bare tungsten(110), HfCl4 adsorbed on a full inhibitor layer of 2,2,6,6-tetramethyl-3,5-heptanedione (enol) (bound by Hthd → C11H19O2* + ½ H2; 1.3 per nm²), less one molecule per cell,, in-plane cell area 1.48 nm²; transition-state theory on r2SCAN+rVV10 (remark: not checked against measurements; with estimated vibrations); molecular desorption activation energy from the local Arrhenius slope at 250 °C 3.22 eV; log10(ν_des / s⁻¹) for desorption of the intact molecule at 250 °C 18.3; base-10 logarithm of the rate constant for desorption of the intact molecule in s⁻¹ at 150 °C -20.0; base-10 logarithm of the rate constant for desorption of the intact molecule in s⁻¹ at 250 °C -12.7; base-10 logarithm of the rate constant for desorption of the intact molecule in s⁻¹ at 350 °C -7.7
bare TiN(100), Mo(C6H6)2 adsorbed on a full inhibitor layer of acetylacetone (enol) (bound by Hacac → C5H7O2* + ½ H2; 3.4 per nm²), 1.78 nm² cell; transition-state theory on optB88-vdW//r2SCAN+rVV10 (remark: not checked against measurements; a structure isn't fully relaxed; its electronic state is in doubt; with estimated vibrations); molecular desorption activation energy from the local Arrhenius slope at 250 °C 0.63 eV; base-10 logarithm of the rate constant for desorption of the intact molecule in s⁻¹ at 150 °C 9.0; base-10 logarithm of the rate constant for desorption of the intact molecule in s⁻¹ at 250 °C 10.4; base-10 logarithm of the rate constant for desorption of the intact molecule in s⁻¹ at 350 °C 11.4
bare ruthenium(0001), Hf(NO3)4 adsorbed on a full inhibitor layer of (dimethylamino)trimethylsilane (bound by SiMe3(NMe2) → SiC5H14N* + ½ H2; 1.9 per nm²), less one molecule per cell,, in-plane cell area 1.57 nm²; transition-state theory on rev-vdW-DF2//r2SCAN+rVV10 (remark: not checked against measurements; with estimated vibrations); molecular desorption activation energy from the local Arrhenius slope at 250 °C 2.11 eV; base-10 logarithm of the rate constant for desorption of the intact molecule in s⁻¹ at 150 °C -6.4; base-10 logarithm of the rate constant for desorption of the intact molecule in s⁻¹ at 250 °C -1.6; base-10 logarithm of the rate constant for desorption of the intact molecule in s⁻¹ at 350 °C 1.7
amorphous Si3N4 with 4.3 NH2 and 4.3 NH per nm², Mo(CO)6 adsorbed on a full inhibitor layer of HCOOH (bound by HCOOH + NH2* → CHO2* + NH3; 4.3 per nm²), less one molecule per cell,, 1.16 nm² cell; transition-state theory on r2SCAN+rVV10 (remark: not checked against measurements; one patch of a glass that a learned potential made; the slab has a lower form; with estimated vibrations); molecular desorption activation energy from the local Arrhenius slope at 250 °C 0.55 eV; log10(ν_des / s⁻¹) for desorption of the intact molecule at 250 °C 16.4; base-10 logarithm of the rate constant for desorption of the intact molecule in s⁻¹ at 150 °C 9.8; base-10 logarithm of the rate constant for desorption of the intact molecule in s⁻¹ at 250 °C 11.1; base-10 logarithm of the rate constant for desorption of the intact molecule in s⁻¹ at 350 °C 11.9
a-SiO₂ slab with 4.1 surface OH per nm², Si3H8 adsorbed, in-plane cell area 1.45 nm²; transition-state theory on rev-vdW-DF2//r2SCAN+rVV10 (remark: not checked against measurements; one patch of a glass that a learned potential made; the slab has a lower form); molecular desorption activation energy from the local Arrhenius slope at 250 °C 0.52 eV; base-10 logarithm of the rate constant for desorption of the intact molecule in s⁻¹ at 150 °C 10.9; base-10 logarithm of the rate constant for desorption of the intact molecule in s⁻¹ at 250 °C 12.1; base-10 logarithm of the rate constant for desorption of the intact molecule in s⁻¹ at 350 °C 12.9
a-HfO₂ slab with 6.7 surface OH per nm², 1-hexene adsorbed, in-plane cell area 1.19 nm²; transition-state theory on r2SCAN+rVV10 (remark: not checked against measurements; one patch of a glass that a learned potential made); molecular desorption activation energy from the local Arrhenius slope at 250 °C 0.77 eV; log10(ν_des / s⁻¹) for desorption of the intact molecule at 250 °C 16.9; base-10 logarithm of the rate constant for desorption of the intact molecule in s⁻¹ at 150 °C 7.8; base-10 logarithm of the rate constant for desorption of the intact molecule in s⁻¹ at 250 °C 9.5; base-10 logarithm of the rate constant for desorption of the intact molecule in s⁻¹ at 350 °C 10.7; base-10 logarithm of the rate constant for desorption of the intact molecule in s⁻¹ at 450 °C 11.5
bare molybdenum(110), imidazole adsorbed, in-plane cell area 1.12 nm²; transition-state theory on r2SCAN+rVV10; molecular desorption activation energy from the local Arrhenius slope at 250 °C 2.55 eV; log10(ν_des / s⁻¹) for desorption of the intact molecule at 250 °C 18.6; base-10 logarithm of the rate constant for desorption of the intact molecule in s⁻¹ at 150 °C -11.8; base-10 logarithm of the rate constant for desorption of the intact molecule in s⁻¹ at 250 °C -6.0; base-10 logarithm of the rate constant for desorption of the intact molecule in s⁻¹ at 350 °C -2.1; base-10 logarithm of the rate constant for desorption of the intact molecule in s⁻¹ at 450 °C 0.7
a-Al₂O₃ slab with 7.2 surface OH per nm², MoCl5 adsorbed on a full inhibitor layer of butylsilane (bound by SiH3(nBu) + H* → SiC4H11* + H2; 2.7 per nm²), in-plane cell area 1.11 nm²; transition-state theory on rev-vdW-DF2//r2SCAN+rVV10 (remark: not checked against measurements; one patch of a glass that a learned potential made; the slab has a lower form; with estimated vibrations); molecular desorption activation energy from the local Arrhenius slope at 400 °C 0.78 eV; base-10 logarithm of the rate constant for desorption of the intact molecule in s⁻¹ at 250 °C 11.1; base-10 logarithm of the rate constant for desorption of the intact molecule in s⁻¹ at 400 °C 12.8
a-Ta₂O₅ slab with 4.7 surface OH per nm², bis(ethylcyclopentadienyl)ruthenium adsorbed on a full inhibitor layer of bis(dimethylamino)dimethylsilane (bound by SiMe2(NMe2)2 + H* → SiC4H12N* + C2H7N; 3.1 per nm²), less one molecule per cell,, in-plane cell area 1.27 nm²; transition-state theory on ωB97M-V//r2SCAN+rVV10 (remark: not checked against measurements; one patch of a glass that a learned potential made; the slab has a lower form; with estimated vibrations); molecular desorption activation energy from the local Arrhenius slope at 250 °C 0.73 eV; base-10 logarithm of the rate constant for desorption of the intact molecule in s⁻¹ at 150 °C 9.5; base-10 logarithm of the rate constant for desorption of the intact molecule in s⁻¹ at 250 °C 11.2; base-10 logarithm of the rate constant for desorption of the intact molecule in s⁻¹ at 350 °C 12.3
bare copper(111), MoO2Cl2 adsorbed on a full inhibitor layer of ethanol (bound by EtOH → C2H5O* + ½ H2; 4.7 per nm²), in-plane cell area 1.48 nm²; transition-state theory on optB88-vdW//r2SCAN+rVV10 (remark: not checked against measurements; the inhibitors move aside, over an unknown barrier; with estimated vibrations); molecular desorption activation energy from the local Arrhenius slope at 400 °C 1.50 eV; base-10 logarithm of the rate constant for desorption of the intact molecule in s⁻¹ at 250 °C 2.9; base-10 logarithm of the rate constant for desorption of the intact molecule in s⁻¹ at 400 °C 6.2; base-10 logarithm of the rate constant for desorption of the intact molecule in s⁻¹ at 550 °C 8.2